{"compound": "ZrTaSn2S8 (zirconium tantalum tin sulfide)", "space_group": "P2/m", "system": "+2.4% biaxial strain in the (100) plane", "method": "HSE06+D3(BJ)", "density of states within about 0.4 eV of the Fermi level [states/eV per atom]": 0.130}
{"compound": "intermetallic CaTaNbFe3", "space_group": "I4/mmm", "system": "on the lattice of CaTaNbRu3", "method": "r2SCAN", "density of states within about 0.4 eV of the Fermi level [states/eV per atom]": 1.032, "spin polarisation near the Fermi level [%]": -29.69, "largest spin moment on one atom [μB]": 2.246}
{"compound": "NiPdPt6Ge4 (nickel palladium platinum germanide)", "space_group": "Pm", "method": "HSE06", "density of states within about 0.4 eV of the Fermi level [states/eV per atom]": 0.204}
{"compound": "PdAgCuS4", "space_group": "Imma", "system": "at 3 GPa", "method": "HSE06", "remark": "doubtful: the average over energy may be far from the value at the Fermi level itself, and can even change the other way", "density of states within about 0.4 eV of the Fermi level [states/eV per atom]": 0.190}
{"compound": "simple cubic Si", "system": "started as Pm-3m", "method": "rev-vdW-DF2", "density of states within about 0.4 eV of the Fermi level [states/eV per atom]": 0.442}
{"compound": "intermetallic Fe2Pd8Ni", "space_group": "C2/m", "method": "TM", "density of states within about 0.4 eV of the Fermi level [states/eV per atom]": 0.915, "spin polarisation near the Fermi level [%]": -47.70, "largest spin moment on one atom [μB]": 3.268}
{"compound": "Pt7Ni2", "space_group": "P-31m", "system": "no spin", "method": "PBEsol", "density of states within about 0.4 eV of the Fermi level [states/eV per atom]": 1.735, "energy relative to the ferromagnetic start [meV per Ni atom]": 51.00}
{"compound": "SrPtAl2", "space_group": "P21/m", "system": "on the lattice of SrFeAl2", "method": "optB88-vdW", "density of states within about 0.4 eV of the Fermi level [states/eV per atom]": 0.476}
{"compound": "intermetallic In7Pb5", "space_group": "Pmm2", "system": "+0.75% biaxial strain in the (001) plane", "method": "HSE06", "density of states within about 0.4 eV of the Fermi level [states/eV per atom]": 0.423, "mean in-plane stress, positive in tension [GPa]": 0.345}
{"compound": "ordered Hf0.5Zr0.5SnSe4", "space_group": "P-1", "method": "r2SCAN", "remark": "doubtful: the average over energy may be far from the value at the Fermi level itself, and can even change the other way", "density of states within about 0.4 eV of the Fermi level [states/eV per atom]": 0.236}
{"compound": "Ti2TaMoGe2 (titanium tantalum molybdenum germanide)", "space_group": "Pmc21", "method": "vdW-DF-C09", "density of states within about 0.4 eV of the Fermi level [states/eV per atom]": 0.401}
{"compound": "intermetallic ZrPt2In", "space_group": "P4/mmm", "method": "HSE06", "density of states within about 0.4 eV of the Fermi level [states/eV per atom]": 0.518}
{"compound": "intermetallic FeAl12", "space_group": "Im-3", "method": "r2SCAN", "density of states within about 0.4 eV of the Fermi level [states/eV per atom]": 0.321}
{"compound": "intermetallic Sc6Ru3Pd2", "space_group": "Immm", "method": "LDA", "density of states within about 0.4 eV of the Fermi level [states/eV per atom]": 0.504}
{"compound": "intermetallic Ca3Ni8In", "space_group": "R3m", "method": "PBEsol", "density of states within about 0.4 eV of the Fermi level [states/eV per atom]": 0.863}
{"compound": "SrAs4O6Br2", "space_group": "I4/mmm", "method": "r2SCAN+D3(BJ)", "density of states within about 0.4 eV of the Fermi level [states/eV per atom]": 0.086}
{"compound": "Ir2Rh4Al3Ge3", "space_group": "Pmmm", "method": "TASK", "density of states within about 0.4 eV of the Fermi level [states/eV per atom]": 0.306}
{"compound": "intermetallic Ni8AgIn3", "space_group": "P-6m2", "method": "PBEsol", "remark": "doubtful: the average over energy may be far from the value at the Fermi level itself, and can even change the other way", "density of states within about 0.4 eV of the Fermi level [states/eV per atom]": 1.036}
{"compound": "intermetallic W5Mo7", "space_group": "P2/m", "system": "-1% biaxial strain in the (001) plane", "method": "r2SCAN", "remark": "doubtful", "density of states within about 0.4 eV of the Fermi level [states/eV per atom]": 0.500}
{"compound": "intermetallic Rh3Ni3Ru2Al8", "space_group": "P4/mmm", "system": "P4/mmm order with 50% unlike pairs", "method": "HSE03+SOC", "density of states within about 0.4 eV of the Fermi level [states/eV per atom]": 0.264}
{"compound": "Cu6Hf2TaAs6 (copper hafnium tantalum arsenide)", "space_group": "P-31m", "method": "rev-vdW-DF2", "density of states within about 0.4 eV of the Fermi level [states/eV per atom]": 0.365}
{"compound": "WTiSi2C4", "space_group": "P3m1", "system": "P3m1 order with 20% unlike pairs", "method": "MS-B86bl", "remark": "doubtful: the average over energy may be far from the value at the Fermi level itself, and can even change the other way", "density of states within about 0.4 eV of the Fermi level [states/eV per atom]": 0.271}
{"compound": "W4HfSi3C8", "space_group": "P3m1", "system": "+1.5% biaxial strain in the (0001) plane", "method": "PBEsol", "density of states within about 0.4 eV of the Fermi level [states/eV per atom]": 0.451, "energy relative to the unstrained cell [meV/atom]": 6.513, "mean in-plane stress, positive in tension [GPa]": 5.511}
{"compound": "BiInSb2Te6", "space_group": "C2", "system": "C2 order with 54% unlike pairs", "method": "TM", "density of states within about 0.4 eV of the Fermi level [states/eV per atom]": 0.446}